Calculated properties

The silicon-magnesium pair (Si_Ga–Mg_Ga) in wurtzite GaN (charge 0, C1 symmetry, local vibrational mode: the 2nd highest of 9, mainly a stretch of N-Si) was studied in r2SCAN meta-GGA (remark: may lie within the host's longitudinal optical band), where its isotope shift of the harmonic wavenumber (³⁰Si in place of ²⁸Si at the defect's Si) equals -3.4 cm-1 and its isotope shift of the harmonic wavenumber (¹⁵N in place of ¹⁴N at an N 1.78 Å from the defect's Si) equals -14.0 cm-1.
Within r2SCAN meta-GGA, the silicon-silicon pair (Si_Al–Si_Al) in cubic AlAs (charge 0, Cs symmetry, local vibrational mode: the 3rd highest of 6 found about its light atoms, mostly of atoms other than the defect's Si and Si, in a phonon gap) (remark: its lab check passed, but had no case like this; the defect has a further local mode, which wasn't calculated) is found to have an isotope shift of the harmonic wavenumber (³⁰Si in place of ²⁸Si at both of the defect's Si) of -0.9 cm-1.
Within r2SCAN meta-GGA, the hydrogen-tungsten pair (H_i–W_Hf) in ordered Hf0.5Zr0.5O2 (space group Pc) (polar orthorhombic phase, Hf and Zr in alternate (001) planes, charge -2, C1 symmetry, local vibrational mode: the 3rd highest of 3) (remark: may lie within the host's longitudinal optical band) is found to have an isotope shift of the harmonic wavenumber (¹⁸O in place of ¹⁶O at a nearby O) of -4.3 cm-1.
The oxygen-nitrogen pair (O_As–N_As) in zinc-blende GaAs (charge +1, Cs symmetry, local vibrational mode: the highest of 6, mainly a stretch of Ga-N) was studied in r2SCAN meta-GGA, where its isotope shift of the harmonic wavenumber (¹⁵N in place of ¹⁴N at the defect's N) equals -16.3 cm-1.
The scandium-boron pair (Sc_Mg–B_Mg) in periclase (MgO) (charge 0, C1 symmetry, local vibrational mode: the highest of 2) was studied in r2SCAN meta-GGA (remark: its lab check passed, but had no case like this), where its isotope shift of the harmonic wavenumber (¹⁰B in place of ¹¹B at the defect's B) equals 26.7 cm-1 and its isotope shift of the harmonic wavenumber (¹⁸O in place of ¹⁶O at an O 1.47 Å from the defect's B) equals -12.9 cm-1.
Within r2SCAN meta-GGA, the nitrogen-germanium pair (N_O–Ge_Y) in cubic Y2O3 (space group Ia-3) (charge +3, C1 symmetry, local vibrational mode: the highest of 2, mainly a stretch of O-N) (remark: its lab check passed, but had no case like this) is found to have an isotope shift of the harmonic wavenumber (¹⁵N in place of ¹⁴N at the defect's N) of -18.6 cm-1 and an isotope shift of the harmonic wavenumber (¹⁸O in place of ¹⁶O at an O 1.37 Å from the defect's N) of -29.0 cm-1.
The hydrogen-sodium pair (H_i–Na_Cu) in Cu2O (space group Pn-3m) (charge +1, C1 symmetry, local vibrational mode: the 3rd highest of 6, a bend or wag of H across its bond to O) was studied in r2SCAN meta-GGA (remark: the structure may be metastable in r2SCAN), where its isotope shift of the harmonic wavenumber (¹⁸O in place of ¹⁶O at an O 0.98 Å from the defect's H) equals -8.8 cm-1.
Within r2SCAN meta-GGA, the silicon-nitrogen pair (Si_C–N_C) in cubic diamond (C) (charge -1, Cs symmetry, local vibrational mode: the highest of 2) is found to have an isotope shift of the harmonic wavenumber (¹⁵N in place of ¹⁴N at the defect's N) of -22.1 cm-1.